DFT results

compound	symmetry	theory	result
monoclinic Co1 F4 Pb1	#12	r²SCAN	density 6.387 g/cm^3; mean distance to the closest neighbouring atom 2.060 Å; lattice parameter b 5.649 Å; c-axis lattice parameter 5.533 Å; average of the 4 shortest interatomic distances from the Co site 1.972 Å
orthorhombic F3 I1 Pd1 Tl2	#38	HSE	density 6.858 g/cm^3; mean distance to the closest neighbouring atom 2.318 Å; lattice constant a 3.997 Å; lattice parameter b 10.40 Å; c-axis lattice parameter 8.143 Å; average of the 6 shortest interatomic distances from the Tl site 2.964 Å